{"compound": "Ag2InGaSeTe3", "space_group": "No. 1", "method": "GGA-PBEsol", "VRH shear modulus G [GPa]": 16.08, "E_VRH [GPa]": 43.46, "highest zone-center phonon frequency of the computed cell [cm⁻¹]": 216.8, "Ag2In2SeTe3–Ag2Ga2SeTe3 mixing energy (C2 endmembers as reference) [meV per atom]": 1.340, "Poisson's ratio (Voigt–Reuss–Hill average)": 0.351, "longitudinal wave velocity of the polycrystalline aggregate [km/s]": 3.425}